formula  space group  case  method  remark  specific surface energy [J m⁻²]
(110) Ag₃Hf₂Ni surface  P4mm  7.2 Å film  r²SCAN  doubtful: it includes the strain energy of another functional's geometry  1.51
SnPtGe  F-43m  (110) surface, 4.4 Å film  WC  doubtful: it includes the strain energy of another functional's geometry  0.83
(010) Au₃GaSn surface  P2₁/m  8.4 Å film  HSE06  doubtful: it includes the strain energy of another functional's geometry  0.70
(100) LaSiZr surface  P4/nmm  4.3 Å film  TM  -  1.40